When C20H8O6 in I41md is calculated with r2SCAN+rVV10 shifted to the HSE06 gap, the refractive index at 589 nm (across c) is 2.21 and the refractive index at 589 nm (along c) is 1.73.